According to PBEsol on r2SCAN geometries, Sc substituting for Si at the (110) antiphase boundary in cubic SiC (carborundum) (F-43m) (after in-plane rigid-body translation from the ideal configuration, in the -1 charge state) (remark: not checked against measurements; the reference site may not be converged) has an E_seg at the site nearest the fault plane, negative for binding of 0.550 eV and a minimum segregation energy among sites near the fault, negative if attractive of -0.510 eV. At the RPBE on rescaled rev-vdW-DF2 geometries level, substitutional Mo at the Co site 3.0 Å below the Co/Si-terminated CoSi(100) surface (remark: the same calculation in rev-vdW-DF2 missed its lab check on pure metals) shows an E_seg (vs. equivalent site 4.3 Å deep, negative when this site is preferred) of -0.20 eV. At the r2SCAN (VASP) level, As_Ge at the (111) intrinsic stacking fault in cubic Ge (germanium) (Fd-3m) (defect charge of +1) (remark: not checked against measurements) shows an E_seg at the site nearest the fault plane, negative for binding of -0.030 eV. According to rev-vdW-DF2, Ni-terminated δ-Ni2Si(100) with Sb substituted for one Si atom 3.1 Å below the surface (indexed with b < a < c) (remark: this method missed its lab check on pure metals) has an E_seg (vs. equivalent site 3.5 Å deep, negative when this site is preferred) of 0.03 eV. At the r²SCAN level, Sc solute atom at an Mo lattice site, coherent TB on (112), in cubic Mo (molybdenum) (Im-3m) (remark: not checked against measurements) shows an E_seg at the site nearest the fault plane, negative for binding of -0.010 eV. At the r²SCAN level, Hf_W at the unstable stacking fault along the 1/2[11-1] slip path on (112) in cubic W (wolfram) (Im-3m) (remark: not checked against measurements) shows an E_seg at the site nearest the fault plane, negative for binding of -0.242 eV. At the RPBE on r2SCAN geometries level, Pt on Ru's site at the coherent twin boundary on (111) in Ru (Fm-3m) (remark: not checked against measurements; the reference site may not be converged) shows an E_seg at the site nearest the fault plane, negative for binding of 0.281 eV and a minimum segregation energy among sites near the fault, negative if attractive of -0.027 eV. At the r²SCAN level, Mn_Ag at the (111) intrinsic stacking fault in cubic Ag (metallic silver) (Fm-3m) (remark: not checked against measurements) shows an E_seg at the site nearest the fault plane, negative for binding of 0.003 eV.